CdSnS2 (R-3m), on the lattice of PbSnS2 / r²SCAN / mean distance to the nearest neighbour 2.931 Å / mean distance from the Cd site to its 6 nearest neighbours 2.883 Å